Crystal	Symmetry	System	experiment	Theory	Remark	Result
Y2Co2Cu	Immm	on the lattice of Y2Ir2Cu	-	HSE06 hybrid DFT	-	density of states N(E) averaged over approximately EF ± 0.2 eV 0.515 states/eV per atom; electron spin polarization in an energy window around EF -32.41 %; largest on-site spin moment 1.838 μB
InGeTe2	R-3m	+1% uniaxial strain along [1-100]	-	r²SCAN+SOC	-	density of states N(E) averaged over approximately EF ± 0.2 eV 0.391 states/eV per atom; average vF 7.587 10⁵ m/s; E_strained − E_unstrained 0.456 meV atom⁻¹; uniaxial tensile stress (negative in compression) 0.499 GPa
TiAu4	I4/m	+1.5% uniaxial strain along [100], other dimensions held	-	DFT (PBEsol)	-	density of states N(E) averaged over approximately EF ± 0.2 eV 0.676 states/eV per atom; E_strained − E_unstrained 2.489 meV atom⁻¹; uniaxial tensile stress (negative in compression) 3.194 GPa
Ti2V2CN3	Imm2	-	-	r2SCAN meta-GGA	-	density of states N(E) averaged over approximately EF ± 0.2 eV 0.573 states/eV per atom
Sr2NiAl	R3m	-	-	r2SCAN meta-GGA	-	density of states N(E) averaged over approximately EF ± 0.2 eV 0.814 states/eV per atom; average vF 3.986 10⁵ m/s
Mo2Ge3	I4/mmm	-	-	r2SCAN meta-GGA	-	density of states N(E) averaged over approximately EF ± 0.2 eV 0.580 states/eV per atom; direction-averaged ωp 4.740 eV; bare in-plane plasma frequency ωp,ab 4.636 eV; c-axis unscreened plasma energy 4.943 eV; direction-averaged ρλ 11.66 10⁻¹⁶ Ω m²; in-plane ρλ product 10.58 10⁻¹⁶ Ω m²
Zr2NiZn	P4/mmm	-	-	HSE12s	-	density of states N(E) averaged over approximately EF ± 0.2 eV 0.941 states/eV per atom; average vF 2.930 10⁵ m/s
Ge3Si2C	P3m1	+0.5% biaxial strain in the (10-10) plane	-	DFT-LDA	-	density of states N(E) averaged over approximately EF ± 0.2 eV 0.099 states/eV per atom; E_strained − E_unstrained 0.505 meV atom⁻¹; avg. in-plane stress (+ = tension) 1.036 GPa
L12 CoPt3	-	-	ordered moment 1.64 μB (Cu3Au type, for Co, atomically ordered)	HSE06 hybrid DFT	-	density of states N(E) averaged over approximately EF ± 0.2 eV 0.574 states/eV per atom; electron spin polarization in an energy window around EF 2.55 %; largest on-site spin moment 2.502 μB
MgSn2	R32	-	-	r2SCAN meta-GGA	doubtful	density of states N(E) averaged over approximately EF ± 0.2 eV 0.451 states/eV per atom; c-axis unscreened plasma energy 6.563 eV
PtTlF6	C2/m	-	-	optB88-vdW	-	density of states N(E) averaged over approximately EF ± 0.2 eV 0.276 states/eV per atom
ZrPt2S2Te4	P3m1	+2.25% biaxial strain in the (0001) plane, other dimensions held	-	r²SCAN+rVV10	-	density of states N(E) averaged over approximately EF ± 0.2 eV 0.430 states/eV per atom; E_strained − E_unstrained 12.10 meV atom⁻¹; avg. in-plane stress (+ = tension) 3.408 GPa
HfPtNiGa	P-6m2	-	-	r2SCAN meta-GGA	-	density of states N(E) averaged over approximately EF ± 0.2 eV 0.467 states/eV per atom
Nb2TaIr	P4_2/mmc	-	-	r²SCAN-L	-	density of states N(E) averaged over approximately EF ± 0.2 eV 0.589 states/eV per atom
Ce2Zn2Al4SiGe	Amm2	-	-	HSE06 hybrid DFT	-	density of states N(E) averaged over approximately EF ± 0.2 eV 0.446 states/eV per atom; electron spin polarization in an energy window around EF 5.59 %; largest on-site spin moment 0.978 μB
Co2C	Pnnm	-0.75% biaxial strain in the (001) plane	-	DFT-LDA	-	density of states N(E) averaged over approximately EF ± 0.2 eV 0.920 states/eV per atom
Rh3Cu	P4/mmm	-	-	DFT-LDA	-	density of states N(E) averaged over approximately EF ± 0.2 eV 1.051 states/eV per atom
CaPdAuAg	I-4m2	-	-	r2SCAN meta-GGA	-	density of states N(E) averaged over approximately EF ± 0.2 eV 0.252 states/eV per atom; average vF 9.157 10⁵ m/s; direction-averaged ωp 5.529 eV; bare in-plane plasma frequency ωp,ab 5.422 eV; c-axis unscreened plasma energy 5.738 eV; direction-averaged ρλ 15.29 10⁻¹⁶ Ω m²
Cd3SeC3	P-6m2	-	-	vdW-DF3-opt2	-	density of states N(E) averaged over approximately EF ± 0.2 eV 0.346 states/eV per atom
Ti2Ru3AgAl2	P4/mmm	-	-	DFT (PBEsol)	-	density of states N(E) averaged over approximately EF ± 0.2 eV 0.258 states/eV per atom; isotropic shear modulus μ (Hill approximation) 94.81 GPa; Hill-averaged Young's modulus 243.9 GPa; stiffness matrix element C11 346.1 GPa; stiffness matrix element C12 122.7 GPa; stiffness matrix element C13 132.2 GPa
FeB-type HfSi	-	+3.38% shear strain between [010] and [100]	-	r2SCAN meta-GGA	-	density of states N(E) averaged over approximately EF ± 0.2 eV 0.207 states/eV per atom; E_strained − E_unstrained 9.218 meV atom⁻¹; shear stress τ 5.165 GPa
α-NbPd3	-	-1% biaxial strain in the (110) plane	-	r²SCAN+SOC	-	density of states N(E) averaged over approximately EF ± 0.2 eV 0.447 states/eV per atom; average vF 4.757 10⁵ m/s; E_strained − E_unstrained 3.680 meV atom⁻¹; avg. in-plane stress (+ = tension) -3.928 GPa
LiPdGa2	Fm-3m	-	-	r2SCAN meta-GGA	-	density of states N(E) averaged over approximately EF ± 0.2 eV 0.213 states/eV per atom; average vF 11.22 10⁵ m/s; direction-averaged ωp 7.210 eV; direction-averaged ρλ 11.52 10⁻¹⁶ Ω m²
InGaSbAs	P4/nmm	-	-	r²SCAN+SOC	doubtful	density of states N(E) averaged over approximately EF ± 0.2 eV 0.331 states/eV per atom